[PBEsol, with HSE06's band energies] tetragonal Ag2ZnSiTe4 (I-4), carriers: electrons: size of the Seebeck coefficient with 10¹⁸ electrons per cm³, by that model = 210 μV/K, electrons' density-of-states mass on HSE06's bands = 0.14 mₑ